DFT results

lithium arsenate (space group #31), biaxially strained by +0.5% in the (001) plane by r2SCAN+D4 -> calculated smallest direct gap 4.878 eV
AlB2-type niobium diboride, at 5 GPa by rSCAN -> average DOS within approximately ±0.2 eV of the Fermi level 0.321 states/eV per atom, average band velocity magnitude at EF 8.682 10⁵ m/s
Al2 Nb1 Ru4 Ti1 (space group #123), biaxially strained by -2% in the (001) plane by r2SCAN -> εzz (z normal to the (001) plane) 1.706 %
elpasolite-type Cs2AgInF6 by PBEsol -> calculated smallest direct gap 1.859 eV
SnWO5 (space group I4mm) by LDA+U (remark: doubtful) -> reciprocal of the direction-averaged inverse hole effective mass 1.491 m_e
Ge1 O8 Si2 Sn1 (space group #5), biaxially strained by -2% in the (010) plane by PBE -> energy difference ΔE with respect to the unstrained lattice 2.146 meV atom⁻¹, mean biaxial stress (tension positive) -0.787 GPa
AgSbCl4 (space group C2/m), +2% biaxial strain in the (100) plane by vdW-DF-cx (remark: doubtful) -> reciprocal of the direction-averaged inverse hole effective mass 2.148 m_e
Li4CaN2 (space group I41/amd) by r2SCAN -> calculated energy band gap 1.8 eV
Mg4 S1 Se3 (space group #8) by LDA -> volume 25 Å3/atom
Ca1 Sr1 (space group #123) by SevenNet-0 (machine-learned potential) (remark: without LO-TO splitting) -> top zone-centre optical mode 114 cm⁻¹
lanthanum tritelluride, 2D sheet, in-plane εxx = εyy = +1% by PBEsol (remark: doubtful) -> average DOS within approximately ±0.2 eV of the Fermi level 0.267 states/eV per atom
zinc-blende GaP (space group F-43m), +1.6% biaxial strain in the (001) plane by HSE06@PBE -> calculated energy band gap 2.0 eV; vs measured: unstrained GaP (sphalerite, F-43m): band gap 2.24 eV (298 K)
Cd1 Se4 Y2 (space group #227), at 1.5 GPa by LDA -> volume 26 Å3/atom
Co1 Fe1 Ni1 (space group #156) by SevenNet-l3i5 (machine-learned potential) -> volume 11 Å3/atom
S4 Sn1 Ti1 (space group #115) by PBEsol -> volume 20 Å3/atom
BaSrO20 (space group P422), +2% uniaxial strain along [110] by PBE+D3(BJ) -> a-axis lattice constant 5.766 Å, unit cell dimension c 9.048 Å, theoretical density 3.009 g/cm3, mean nearest-neighbor separation 1.400 Å, longest O bond length in the first coordination shell 1.278 Å, average Poisson strain -0.666 %
Mo3 O8 W1 (space group #187) by rev-vdW-DF2 -> heat of formation -2.1 eV atom⁻¹
ferberite (iron tungstate), uniaxially strained by -1.6% along [001] by PET-OMat-S (machine-learned potential) -> energy difference ΔE with respect to the unstrained lattice 1.633 meV atom⁻¹, uniaxial tensile stress (negative in compression) -2.767 GPa
Hf1 N2 Nb1 (space group #187) by r2SCAN -> average DOS within approximately ±0.2 eV of the Fermi level 0.332 states/eV per atom, average band velocity magnitude at EF 4.660 10⁵ m/s
PtCu4 (space group Immm), +2.4% biaxial strain in the (001) plane by PBEsol -> calculated energy band gap 0.0 eV
LaCeAl2Sn2 (space group P-6m2) by PBEsol -> volume 25 Å3/atom
CaBaSn2O6 (space group P4/mmm) by rigid-ion Morse (force field) -> bulk modulus K 156 GPa
zinc chloride, 2D sheet by PBEsol -> ionisation energy 7.7 eV
Li2ZrTeO6 (space group R3) by r2SCAN+D3(BJ)-ATM+SOC (remark: doubtful) -> reciprocal of the direction-averaged inverse hole effective mass 2.474 m_e
Co1 Ni4 Si10 (space group #71), biaxially strained by -1% in the (100) plane by r2SCAN -> average DOS within approximately ±0.4 eV of the Fermi level 0.179 states/eV per atom, energy difference ΔE with respect to the unstrained lattice 2.580 meV atom⁻¹, mean biaxial stress (tension positive) -3.231 GPa
L12 TaIr3 (space group Pm-3m) by LDA -> average DOS within approximately ±0.2 eV of the Fermi level 0.361 states/eV per atom, average band velocity magnitude at EF 6.219 10⁵ m/s
InNaSe (space group P4/mmm) by optB86b-vdW (remark: doubtful: it includes the strain energy of another functional's geometry) -> heat of formation -0.4 eV atom⁻¹
Al2 Ga2 N1 Sb3 (space group #115) by MACE-MPA-0 (machine-learned potential) (remark: doubtful: it relaxed to a cell whose proportions differ from the given one's by over 8%; without LO-TO splitting) -> top zone-centre optical mode 368 cm⁻¹
C1 P2 Sc2 Zn2 (space group #187) by PET-OMAD-S (machine-learned potential) -> arithmetic mean of the Voigt and Reuss shear moduli 47.05 GPa, Hill-averaged Young's modulus 121.7 GPa, single-crystal elastic constant C11 156.7 GPa, single-crystal elastic constant C12 82.86 GPa, single-crystal elastic constant C13 36.81 GPa, single-crystal elastic constant C33 264.4 GPa
Ge1 O8 Si1 Sn2 (space group #47) by MACE-MPA-0 (machine-learned potential) -> arithmetic mean of the Voigt and Reuss shear moduli 105.0 GPa, Hill-averaged Young's modulus 268.5 GPa, Poisson's ratio (Voigt–Reuss–Hill average) 0.278, longitudinal acoustic velocity (polycrystalline average) 7.565 km/s, transverse sound velocity vt of the polycrystalline aggregate 4.194 km/s, ΘD (elastic) 629.2 K
CaTa2O6 (space group P42/mnm) by PBE (remark: doubtful) -> CBM effective mass 2.51 m_e
titanium disulfide (space group #186), in the SnS2 lattice by PBE -> CBM effective mass 0.38 m_e; vs measured: TiS2 (C6, P-3m1): electron mass 1.5 m_e (single crystal, 9e+20 carriers per cm³, 298 K, n-type, Ti-rich)